formula & space group & case & theory & remark & highest zone-center phonon frequency [cm⁻¹] \\
\hline
Ta2NbPSe10 & Pmm2 & - & SevenNet-l3i5 (machine-learned potential) & without LO-TO splitting & 309 \\
ordered Sn0.25Ge0.5Si0.25O2 & Pmmm & - & rigid-ion Morse (force field) & without LO-TO splitting & 989 \\
ordered Si0.5Sn0.5 & R-3m & - & DFT-LDA & without LO-TO splitting & 450 \\
ordered Hf0.25Zr0.75S2 & P-4m2 & - & MACE-MPA-0 (machine-learned potential) & without LO-TO splitting & 330 \\
ordered AlSe0.75S0.25 & P3m1 & - & PBE+D3 & without LO-TO splitting & 466 \\
LaIn3 & Pm-3m & - & PET-OMat-S (machine-learned potential) & without LO-TO splitting & 134 \\
HfS2 & - & two-dimensional crystal, in-plane ε_xx = ε_yy = +1.5% & GGA-PBEsol & without LO-TO splitting & 316 \\
Hf2AgCd & P4mm & (001) in-plane biaxial strain of +3%, no out-of-plane cell relaxation & GGA-PBE & doubtful: differences from other cells or methods may come from unequal k-meshes, smearings or other settings; without LO-TO splitting & 144 \\